First-principles data

PET-OMat-S (machine-learned potential) gives TbPtAs [F-43m] a bulk modulus of 103 GPa.
PBEsol predicts that Ba3CaTi4O10 [I4/mmm] has a bulk modulus of 134 GPa.
rVV10 predicts that C16H4I4N4 [P-1] has a bulk modulus of 20 GPa.
PBEsol predicts that SrPdCoAl5 [Imm2] has a bulk modulus of 80 GPa.
PET-MAD-S 1.6+D3(BJ) (machine-learned potential) predicts that CuAl2PS2 [I-4m2] has a bulk modulus of 84 GPa.
HSE06 gives YPdAl5 [P4/mmm] a bulk modulus of 95 GPa.
SevenNet-0 (machine-learned potential) predicts that TlCdCrI6 [P312] has a bulk modulus of 16 GPa.
PBEsol gives Ta2NbMo5 [I4/mmm] a bulk modulus of 252 GPa.
r2SCAN predicts that Pd2Bi [Cmc21] has a bulk modulus of 116 GPa.
optB88-vdW predicts that O [Cmcm] (relaxed from Cmcm) has a bulk modulus of 20 GPa. Experiment gives O2 (γ, Pm-3n) a bulk modulus of 2.24 GPa (54 K, from elastic constants).
SevenNet-0 (machine-learned potential) predicts that BaMg2La [Fm-3m] has a bulk modulus of 23 GPa.
r2SCAN gives V4MoGe3 [I4/mcm] a bulk modulus of 196 GPa.